Simulation summary

Compound, Space group, Case, Method, Result
Tl5In3Zr2Te8, P1, -, MACE-MPA-0 (machine-learned potential), formation energy per atom -0.48 eV/atom
Cu2ZrTe3, C2/m, -, DFT (PBEsol), density of electronic states g(E) within roughly 0.4 eV on either side of the Fermi level 0.152 states/eV per atom
YTaN2, Pnma, "(010) facet, d_slab = 8.0 Å", HSE12s+SOC, work function 3.49 eV
Ti4SiC2Sb, P-6m2, -, DFT (PBEsol), second-order elastic constant C33 297.6 GPa; second-order elastic constant C44 124.0 GPa; ν_VRH 0.238; vL (polycrystal) 7.315 km/s; aggregate shear-wave velocity VS 4.290 km/s; Debye temperature derived from elastic moduli 593.9 K
Pt4MgGa5, Cm, -, HSE06 hybrid DFT, formation energy per atom -0.80 eV/atom
Zn2SiO4, I-42d, "hydrogen incorporated on the oxygen sublattice, 1 of 16 replaced", r2SCAN meta-GGA, c 6.648 Å; average distance from the dopant site to its nearest neighbor 1.511 Å; ΔV_atom/V_atom 0.687 %
TeO2, Fdd2, "(010) surface, 13.2 Å film", r²SCAN+D4, IP 6.14 eV
AuCu2Sn3, R-3c, "neutral copper-site vacancy, 24 atoms per supercell", r2SCAN meta-GGA, mean outward relaxation of the nearest neighbours around the defect -0.057 Å; max. displacement of host atoms 0.114 Å
Zr6MoAg, C2/m, "lead incorporated on the molybdenum sublattice, 1 of 4 replaced", r²SCAN+SOC, density of electronic states g(E) within roughly 0.4 eV on either side of the Fermi level 1.008 states/eV per atom
BaHfAs2, R-3m, -, r²SCAN+SOC, density of electronic states g(E) within roughly 0.2 eV on either side of the Fermi level 0.127 states/eV per atom
TiVMo2N4, P3m1, "(11-20) facet, d_slab = 7.0 Å", r2SCAN meta-GGA, theoretical energy gap 0.00 eV
Sc4Au2CuGa, R-3m, "(11-20) facet, d_slab = 9.4 Å", HSE06 hybrid DFT, density of electronic states g(E) within roughly 0.2 eV on either side of the Fermi level 0.438 states/eV per atom